- silicon, defect pair of a B substitutional and a S substitutional (BSi–SSi), charge 0, spin 1/2, about C3v symmetry, nucleus: Si with 4 Si at 2.35 to 2.36 Å, 5.58 Å from the atom with the most spin, mean of 3 alike: HSE06 (remark: probably depends on the cell's size) net spin on the atom (in its Voronoi cell) 0.013 electrons, net s spin on the atom (in its PAW sphere) 0.003 electrons, net p spin on the atom (in its PAW sphere) 0.003 electrons
- 4H-silicon carbide, defect pair of a vacant C site and a vacant Si site (VC–VSi), 4H polytype, charge -1, spin 1/2, on the quasi-cubic site of C and the quasi-cubic site of Si, about Cs symmetry, nucleus: Si with 4 C at 1.81 to 1.91 Å, 3.67 Å from the atom with the most spin, mean of 2 alike: DD-PBE0 on HSE06 geometries net spin on the atom (in its Voronoi cell) 0.002 electrons